Within LAK on r2SCAN geometries, a Zn atom (neighbours O at 1.89, 1.94 and 2.07 Å; H at 1.71 Å; nearest metal Ga at 2.66 Å; 1.71 Å from the defect) at interstitial H (charge -1; as H on metal; nearest metals Zn at 1.7 Å, In at 1.8 Å, Zn at 2.9 Å, Ga at 3.2 Å and In at 3.4 Å) in a-InGaZnO<sub>4</sub> (cooling rate 270 K/ps) (remark: such values missed their lab check; a learned potential made the glass; usually not the lowest form at this charge; includes a lasting rearrangement of the glass) is found to have a ⁶⁷Zn quadrupolar coupling constant C_Q of -22.3 MHz and an EFG asymmetry parameter η of 0.39.